1. h-BN on monolayer WSe2, model's 16 W atoms bonded to six Se in the monolayer WSe2 in a stack: PBEsol on HSE06+D3(BJ) geometries (remark: atoms' shifts narrowly missed their lab check; one small model of the interface) mean initial-state W 4f binding-energy shift (relative to the mean line inside the monolayer WSe2) 0.00 eV, lowest initial-state W 4f binding-energy shift (relative to the mean line inside the monolayer WSe2) -0.01 eV, highest initial-state W 4f binding-energy shift (relative to the mean line inside the monolayer WSe2) 0.00 eV